{"formula": "MoB3", "sg": "P-6m2", "xc": "PBEsol", "net magnetization [Bohr magnetons per atom]": 0.00}